In the lab, unstrained NiPtF6 (LiSbF6 type, R-3) shows a saturation moment per atom of 0.136 μB (4.2 K, magnetization vs 1/H). DFT (PBEsol) gives NiPtF6 [R-3] ((10-10) biaxial strain, ε∥ = +1.5%, ε⊥ = 0) a net spin moment of 0.25 μ_B/atom.
r2SCAN meta-GGA gives PdNiCuSi [I-4m2] (using the PdNiCuGa cell parameters) a net spin moment of 0.00 μ_B/atom.
DFT (PBEsol) predicts that HfIrCoAl [F-43m] has a net spin moment of 0.24 μ_B/atom.
DFT (PBEsol) predicts that TiAlCo4 [F-43m] (remark: doubtful: two programs disagree under PBEsol) has a net spin moment of 0.27 μ_B/atom.
r2SCAN meta-GGA gives D022 VPd3 (-1% biaxial strain parallel to (001)) a net spin moment of 0.29 μ_B/atom.
DFT-LDA predicts that MnBiSbO6 [P312] has a net spin moment of 0.34 μ_B/atom.
DFT-LDA predicts that Mn4C5 [I4/m] has a net spin moment of 0.38 μ_B/atom.
HSE06 hybrid DFT predicts that iron tetranitride [P-1] ((001) biaxial strain, ε∥ = -3%, ε⊥ = 0) has a net spin moment of 0.00 μ_B/atom.
DFT-LDA predicts that Ta2Mo4CrWN4 [I4mm] has a net spin moment of 0.18 μ_B/atom.
DFT-LDA predicts that Rb2V2Br5Cl [Amm2] (remark: not the ground state) has a net spin moment of 0.60 μ_B/atom.
DFT (PBEsol) predicts that MnFe2Al3 [Cmmm] has a net spin moment of 0.00 μ_B/atom.
vdW-DF-cx predicts that MnPtBr6 [R-3] has a net spin moment of 0.00 μ_B/atom.
HISS gives Mn3Co4Ge2 [P-3m1] a net spin moment of 2.14 μ_B/atom.
r2SCAN meta-GGA gives IrPd5As [P4/mmm] a net spin moment of 0.26 μ_B/atom.
DFT-LDA gives Ba2RuZnO6 [Fm-3m] (+2% [111] uniaxial strain) (remark: not the ground state) a net spin moment of 0.18 μ_B/atom.
r2SCAN-L predicts that Ti3RuCd2 [P4/mmm] has a net spin moment of 0.06 μ_B/atom.